Calculations on ZnCd₃S₄ [C2/m] with DFT-HSE06 yield a calculated direct gap E_g,dir of 1.213 eV.